Si(111) slab with a single H atom adsorbed on every top-layer atom, band of the rock of CH3 bonded to N (mixed with the rock of CH3 bonded to C; the lower in wavenumber of 2 such; 6 modes per cell) at the reacting site after the step Si-H* + Hf(NEtMe)4 → Si-Hf(NEtMe)3* + HNEtMe, 1.2 nm² surface cell / r2SCAN+rVV10 (remark: the product may have lower forms) / fraction of the band's vibrational character from the assigned motion 51 %
α-cristobalite SiO2(101) with a single-silanol density of 4.9 nm⁻², band of the bend of OH bonded to two Hf (mixed with the Hf-O stretch of OH bonded to two Hf; the lower in wavenumber of 2 such; one mode per cell) at the reacting site after the step Hf-O-H* + HfCl4 → Hf-O-HfCl3* + HCl (earlier: HfCl4 binds at O-H and loses Cl as HCl, then H2O replaces the grafted group's Cl with OH, releasing HCl (three times)), 1.6 nm² surface cell / r2SCAN+rVV10 (remark: the product may have lower forms) / fraction of the band's vibrational character from the assigned motion 68 %
hydroxyl-terminated monoclinic HfO2(-111) with 2.3 terminal and 2.3 bridged OH per nm², band of the bend of OH bonded to Hf (one mode per cell) at the reacting site before the step O-H* + MoO2Cl2 → O-MoO2Cl* + HCl, 1.3 nm² surface cell / r2SCAN+rVV10 / fraction of the band's vibrational character from the assigned motion 78 %
4H-SiC(0001) surface with each topmost Si atom terminated by one OH group, band of the rock of CH3 bonded to Si (mixed with the antisymmetric Si-C stretch of CH3 bonded to Si; the 3rd highest in wavenumber of 3 such; 2 modes per cell) at the reacting site after the step O-H* + SiMe3(NMe2) → O-SiMe3* + HNMe2, 1.0 nm² surface cell / r2SCAN+rVV10 (remark: an idealized termination; the product may have lower forms) / fraction of the band's vibrational character from the assigned motion 62 %
β-Si3N4(0001) with 6.0 NH2 and 6.0 NH per nm², band of the twist of NH2 bonded to Mo and Si (mixed with the wag of NH2 bonded to Mo and Si; one mode per cell) at the reacting site after the step Mo(CO)6 → Mo(CO)5* + CO, 1.5 nm² cell / r2SCAN+rVV10 (remark: the product may have lower forms) / fraction of the band's vibrational character from the assigned motion 46 %
bare Mo(110), band of the up-and-down vibration of H bonded to three Mo (mixed with the in-plane vibration of H bonded to three Mo; one mode per cell) at the reacting site after the step EtSH → SEt* + H* (EtSH dissociates at a bond to H), 1.1 nm² cell / r2SCAN+rVV10 (remark: the product may have lower forms) / fraction of the band's vibrational character from the assigned motion 49 %
hydrogen-covered (100) face of Si0.5Ge0.5 (2×1 phase, one H bound to each dimer atom), band of the bend of GeH bonded to two Ge and Si (mixed with the bend of GeH bonded to Ge and two Si; 2 modes per cell), 1.2 nm² surface cell / r2SCAN+rVV10 (remark: one random arrangement of the alloy) / fraction of the band's vibrational character from the assigned motion 56 %
bare AlN(10-10), band of the rock of CH3 bonded to Si (the 3rd highest in wavenumber of 3 such; one mode per cell) at the reacting site after the step SiMe3(NMe2) → SiMe3* + NMe2*, 0.9 nm² cell / r2SCAN+rVV10 (remark: the product may have lower forms) / fraction of the band's vibrational character from the assigned motion 67 %
amorphous Al2O3 with 7.2 OH per nm², band of the rock of CH3 bonded to Si (mixed with the antisymmetric Si-C stretch of CH3 bonded to Si; the lower in wavenumber of 2 such; 2 modes per cell) at the reacting site after the step O-H* + SiMe3(NMe2) → O-SiMe3* + HNMe2, 1.1 nm² cell / r2SCAN+rVV10 (remark: one small patch, and a learned potential made the glass; the product may have lower forms) / fraction of the band's vibrational character from the assigned motion 73 %
bare Ru(0001), band of the skeletal bend at Mo bonded to five F and three Ru (mixed with the skeletal bend at Ru bonded to F and 9 Ru; Ru-F stretch of F bonded to Mo and Ru; 5 modes per cell) at the reacting site after the step MoF6 → MoF5* + F*, 1.0 nm² cell / r2SCAN+rVV10 (remark: the product may have lower forms) / fraction of the band's vibrational character from the assigned motion 38 %
clean (111) surface of copper, band of the bend of CH bonded to two C (mixed with the C-C stretch of CH bonded to two C; the highest in wavenumber of 8 such; 2 modes per cell) at the reacting site after the step aniline → NHPh* + H* (aniline dissociates at a bond to H), 0.9 nm² surface cell / r2SCAN+rVV10 (remark: the product may have lower forms) / fraction of the band's vibrational character from the assigned motion 51 %